Calculated properties

* orthorhombic BaCoF₄ (Cmc2₁): r²SCAN+U net magnetic moment 0.00 μB per atom
* Pd2TiO6 (P2/m), (10-1) surface: r2SCAN meta-GGA surface energy 1.06 J/m²